Simulation summary

- Pt on Ta's site in amorphous Ni50Ta50, mean over sites: PBEsol on r²SCAN geometries (remark: the same calculation in r2SCAN missed its lab check; a learned potential made the glass; only 2 sites gave a value; sites were chosen for an easy hop of the host's atom) difference in vacancy-mediated diffusion activation energy from Ta self-diffusion, taken as barrier difference less vacancy binding energy 0.76 eV
- Cu_Ta substitutional defect in amorphous TaB2, mean of the per-site values: r2SCAN (remark: not checked against measurements; a learned potential made the glass; some hops end in hardly any well; some hops differ from the host atom's; only 2 sites gave a value; sites were chosen for an easy hop of the host's atom) difference in vacancy-mediated diffusion activation energy from Ta self-diffusion, taken as barrier difference less vacancy binding energy -1.95 eV
- Si_Ta substitutional defect in amorphous TaB2, mean of the per-site values: PBEsol on r²SCAN geometries (remark: not checked against measurements; a learned potential made the glass; only 2 sites gave a value; sites were chosen for an easy hop of the host's atom) difference in vacancy-mediated diffusion activation energy from Ta self-diffusion, taken as barrier difference less vacancy binding energy -1.96 eV